Simulation summary

1. film of LaCu2(10-11) on InGaO3(11-20): r2SCAN+rVV10 shortest interatomic distance across the interface 1.97 angstrom, potential step due to the interface dipole -0.897 eV
2. Fm-3m Au(110) on P63/mmc MnBi(10-10): r2SCAN+rVV10 ideal work of separation 1.80 J/m^2, shortest interatomic distance across the interface 2.65 angstrom, Φ(Au) − Φ(MnBi) 0.490 eV
3. RuAl(110) on Y2O3(110) (bixbyite structure): r2SCAN+rVV10 with HSE06 band edges Schottky barrier height for electrons 2.40 eV
4. Fm-3m CaSe(100) on Fd-3m ZnAl2O4(100): r2SCAN+rVV10 with HSE06 band edges band offset VBM(CaSe) − VBM(ZnAl2O4) 2.69 eV, band offset CBM(CaSe) − CBM(ZnAl2O4) -0.507 eV
5. V4Ta2O9 (P-3c1): HSE06 calculated energy gap 2.26 eV
6. In3Sn4O12 (R3): r²SCAN B_0 179 GPa
7. K2Pt(110) with a cubic ZnS(110) overlayer: r2SCAN+rVV10 with HSE06 band edges band offset VBM(ZnS) − VBM(K2Pt) -0.761 eV, band offset CBM(ZnS) − CBM(K2Pt) 0.818 eV
8. Li2S(111) with a Li2Te(111) overlayer: r2SCAN+rVV10 with HSE06 band edges band offset VBM(Li2Te) − VBM(Li2S) 0.811 eV, band offset CBM(Li2Te) − CBM(Li2S) -0.594 eV